{"compound": "SiCl2CH3(ads) → CH3(ads) + SiCl2(ads) on mixed-terminated (Co/Si) CoSi2(110)", "method": "r²SCAN+rVV10//rev-vdW-DF2", "remark": "the same calculation in rev-vdW-DF2 missed its lab check", "energy barrier for the surface reaction from the adsorbed initial state [eV]": 0.95}
{"compound": "bond scission H2O(a) → OH(a) + H(a) on Mo(321) with an ethylbenzene adlayer of 1.2 molecules/nm²", "system": "1.67 nm² cell, PhEt: ethylbenzene", "method": "optB88-vdW//rev-vdW-DF2", "remark": "the same calculation in rev-vdW-DF2 missed its lab check on clean surfaces' barriers", "energy barrier for the surface reaction from the adsorbed initial state [eV]": 0.44, "E_a,rev (from separately adsorbed products) [eV]": 2.21}
{"compound": "Pt(111)-mediated conversion of the SiOC(CH3)(CHC(CH3)(O)) adsorbate to acetylacetonate and Si adspecies", "system": "acac: acetylacetonate", "method": "RPBE//rev-vdW-DF2", "energy barrier for the surface reaction from the adsorbed initial state [eV]": 0.67}
{"compound": "reaction Mo(C6H6)2* → Mo(cyclo[CCHCHCHCHCH])(C6H6)* + H* on Si-terminated tetragonal MoSi2(112) precovered with 3.6 N(CH3)2 per nm²", "system": "simulation cell of 1.65 nm² in the surface plane", "method": "r²SCAN+rVV10//rev-vdW-DF2", "remark": "the same calculation in rev-vdW-DF2 missed its lab check on clean surfaces' barriers; the surface itself rearranges", "energy barrier for the surface reaction from the adsorbed initial state [eV]": 1.30, "apparent activation energy relative to the gas-phase reactant [eV]": 0.45}
{"compound": "reaction Al(hfac)I2* → AlI2* + hfac* on Al/Cu-terminated η2-CuAl(001) (axes b < c < a)", "system": "hfac: hexafluoroacetylacetonate", "method": "rev-vdW-DF2", "remark": "this method missed its lab check; DFT didn't follow the whole path", "energy barrier for the surface reaction from the adsorbed initial state [eV]": 0.61, "apparent activation energy relative to the gas-phase reactant [eV]": -2.34}
{"compound": "elementary step AlH(CH3)2* → Al(CH3)2* + H* on RuAl(100) (Al termination) with CH3 pre-adsorbed at 6.5 per nm²", "system": "simulation cell of 1.07 nm² in the surface plane", "method": "RPBE//rev-vdW-DF2", "remark": "the barrier may be too high, as the path starts above the reactants' lowest state; the layer rearranges into a higher form than its reference, and a lower one may exist; the reactant is unbound in this method, so this means little", "energy barrier for the surface reaction from the adsorbed initial state [eV]": 1.58}
{"compound": "SiCl3CH3* → CH3* + SiCl3* on the Ni/Si-terminated NiSi(010) surface (b < a < c)", "method": "rev-vdW-DF2", "remark": "this method missed its lab check; a lower path, on which other bonds change too, may exist; only an estimate, as no saddle converged", "energy barrier for the surface reaction from the adsorbed initial state [eV]": 1.62, "apparent activation energy relative to the gas-phase reactant [eV]": 1.19}
{"compound": "breakdown of Zn(C2H5)2* into Zn(C2H5)* and C2H5* on an Ir(111) surface carrying a preadsorbed Cl layer of 6.8 atoms per nm²", "system": "simulation cell of 1.03 nm² in the surface plane", "method": "r²SCAN+rVV10//rev-vdW-DF2", "remark": "the same calculation in rev-vdW-DF2 missed its lab check on clean surfaces' barriers; an adsorbed state may be short-lived; it may split as it lands; the saddle is mainly another motion than the bond's breaking; the top lies below the separated reactants or products", "energy barrier for the surface reaction from the adsorbed initial state [eV]": -0.03}